Calculated properties

Task: estimate the B3LYP-D4/C-PCM with 12 explicit outer waters result for aqueous [Co(HO2)2(H2O)3] (trigonal bipyramidal, quartet, ligand bound by 2 O, protonated at O ×2; ligand, in any protonation state: peroxide).
Answer: Co–O(ligand) distance (mean) 1.951 Å, average Co–OH₂ bond length 2.162 Å, number of hydrogen bonds donated to outer-sphere water molecules 6 and no. of H-bonds accepted from outer H₂O 7